Simulation summary

We ran PET-OMat-S (machine-learned potential) on orthorhombic Mn₂NiCo [Pmm2] and found that its bulk elastic modulus is 137 GPa. When zinc-blende Si₀.₅Ge₀.₅ [F-43m] is calculated with optB88-vdW, the bulk elastic modulus is 73 GPa. When orthorhombic ScTaSiGe [Pmc2₁] is calculated with SevenNet-l3i5 (machine-learned potential), the bulk elastic modulus is 149 GPa. We ran DFT (LDA) on CdO [F-43m] and found that its bulk elastic modulus is 118 GPa. Experiment gives CdO (Fm-3m) a bulk modulus of 140 GPa.